Calculated properties

K5AgO2Se (P4/mmm), on the lattice of K5AgO2Po | r²SCAN (remark: doubtful) | direction-averaged hole mass m_h (harmonic mean): 2.417 mₑ
BiSb3S3Te3 (#6) | r2SCAN+D3(BJ) (remark: doubtful: the gap is so narrow that the bands may be inverted) | direction-averaged hole mass m_h (harmonic mean): 0.143 mₑ